r2SCAN with HSE06 band edges gives a vanadium-on-Mg antisite in VMg<sub>2</sub>N<sub>3</sub> [Cmc2<sub>1</sub>] (remark: further charges may be stable) a zero phonon line (hole capture at charge +1) of 1.63 eV, a relaxation energy (hole capture at charge +1) of 0.50 eV, a mean phonon energy (hole capture at charge +1) of 84 meV, a lower bound on the Huang Rhys factor (hole capture at charge +1) of 5.9, a classical barrier to nonradiative capture (hole capture at charge +1) of 0.65 eV and an emission peak if radiative (hole capture at charge +1) of 1.14 eV. r2SCAN+rVV10 with HSE06 band edges predicts that a V<sub>P</sub> center in ordered InAs<sub>0.75</sub>P<sub>0.25</sub> [Pmm2] has a zero phonon line (hole capture at charge -1) of 0.33 eV, a relaxation energy (hole capture at charge -1) of 0.20 eV, a mean phonon energy (hole capture at charge -1) of 15 meV, a lower bound on the Huang Rhys factor (hole capture at charge -1) of 13.9 and a classical barrier to nonradiative capture (hole capture at charge -1) of 0.02 eV. HSE06 gives Au on Zn's site in ZnInGaO4 [R3m] a zero phonon line (hole capture at charge 0) of 1.94 eV, a relaxation energy (hole capture at charge 0) of 1.08 eV, a mean phonon energy (hole capture at charge 0) of 53 meV, a classical barrier to nonradiative capture (hole capture at charge 0) of 0.17 eV, an emission peak if radiative (hole capture at charge 0) of 0.86 eV and an emission width at 300 K (hole capture at charge 0) of 0.64 eV. r2SCAN with HSE06 band edges gives Al on Si's site in Sr3Ga3SbSi2O14 [P321] a zero phonon line (electron capture at charge 0) of 4.04 eV, a relaxation energy (electron capture at charge 0) of 1.35 eV, a mean phonon energy (electron capture at charge 0) of 53 meV, a lower bound on the Huang Rhys factor (electron capture at charge 0) of 25.5, a classical barrier to nonradiative capture (electron capture at charge 0) of 1.34 eV and an emission peak if radiative (electron capture at charge 0) of 2.69 eV. DD-RSH-CAM predicts that a Rh<sub>Hf</sub> center in o-hafnia [Pca2<sub>1</sub>] (remark: further charges may be stable) has a zero phonon line (hole capture at charge -2) of 4.10 eV, a relaxation energy (hole capture at charge -2) of 1.53 eV, a mean phonon energy (hole capture at charge -2) of 54 meV, a lower bound on the Huang Rhys factor (hole capture at charge -2) of 28.2, a classical barrier to nonradiative capture (hole capture at charge -2) of 1.08 eV and an emission peak if radiative (hole capture at charge -2) of 2.57 eV. HSE06 gives a N<sub>S</sub> center in hexagonal cadmium sulphide a zero phonon line (electron capture at charge 0) of 1.59 eV, a relaxation energy (electron capture at charge 0) of 0.56 eV, a mean phonon energy (electron capture at charge 0) of 27 meV, a lower bound on the Huang Rhys factor (electron capture at charge 0) of 20.8, a classical barrier to nonradiative capture (electron capture at charge 0) of 0.48 eV and an emission peak if radiative (electron capture at charge 0) of 1.03 eV. r2SCAN+rVV10 with HSE06 band edges predicts that a Zr<sub>i</sub> center in zirconium molybdate [C2/m] has a zero phonon line (hole capture at charge +3) of 2.88 eV, a relaxation energy (hole capture at charge +3) of 1.55 eV, an emission peak if radiative (hole capture at charge +3) of 1.33 eV and an emission width at 300 K (hole capture at charge +3) of 0.76 eV. r2SCAN+rVV10 with HSE06 band edges predicts that a Hg<sub>i</sub> center in Hg<sub>2</sub>GeO<sub>4</sub> [Fddd] (remark: further charges may be stable) has a zero phonon line (hole capture at charge 0) of 1.91 eV, a relaxation energy (hole capture at charge 0) of 0.49 eV, a mean phonon energy (hole capture at charge 0) of 45 meV, a lower bound on the Huang Rhys factor (hole capture at charge 0) of 10.8, a classical barrier to nonradiative capture (hole capture at charge 0) of 1.04 eV and an emission peak if radiative (hole capture at charge 0) of 1.42 eV. r2SCAN+rVV10 with HSE06 band edges gives an In<sub>i</sub> center in In<sub>2</sub>BaSe<sub>4</sub> [Fddd] (remark: further charges may be stable) a zero phonon line (electron capture at charge +3) of 2.35 eV, a relaxation energy (electron capture at charge +3) of 1.07 eV, a mean phonon energy (electron capture at charge +3) of 14 meV, a lower bound on the Huang Rhys factor (electron capture at charge +3) of 75.8, a classical barrier to nonradiative capture (electron capture at charge +3) of 0.38 eV and an emission peak if radiative (electron capture at charge +3) of 1.28 eV. r2SCAN+rVV10 with HSE06 band edges gives a N<sub>Te</sub> center in defect chalcopyrite Al<sub>2</sub>CdTe<sub>4</sub> [I-4] (remark: further charges may be stable) a zero phonon line (electron capture at charge 0) of 2.05 eV, a relaxation energy (electron capture at charge 0) of 0.44 eV, a mean phonon energy (electron capture at charge 0) of 20 meV, a lower bound on the Huang Rhys factor (electron capture at charge 0) of 21.7, a classical barrier to nonradiative capture (electron capture at charge 0) of 1.48 eV and an emission peak if radiative (electron capture at charge 0) of 1.61 eV. r2SCAN+rVV10 with HSE06 band edges predicts that a N<sub>Se</sub> center in AgLaBaSe<sub>2</sub>S [Cmcm] (remark: further charges may be stable) has a zero phonon line (electron capture at charge 0) of 1.61 eV, a relaxation energy (electron capture at charge 0) of 0.44 eV, a mean phonon energy (electron capture at charge 0) of 27 meV, a lower bound on the Huang Rhys factor (electron capture at charge 0) of 16.0, a classical barrier to nonradiative capture (electron capture at charge 0) of 0.79 eV and an emission peak if radiative (electron capture at charge 0) of 1.17 eV. r2SCAN with HSE06 band edges gives interstitial Nd in NdB3O6 [C2/c] a zero phonon line (hole capture at charge +2) of 4.15 eV, a relaxation energy (hole capture at charge +2) of 0.97 eV, a mean phonon energy (hole capture at charge +2) of 68 meV, a classical barrier to nonradiative capture (hole capture at charge +2) of 2.62 eV, an emission peak if radiative (hole capture at charge +2) of 3.19 eV and an emission width at 300 K (hole capture at charge +2) of 0.65 eV.